Calculated properties

r²SCAN run on HfAuAg [P4/nmm], neutral Hf vacancy, 24-atom cell, from the pure elements finished: defect formation energy = 3.14 eV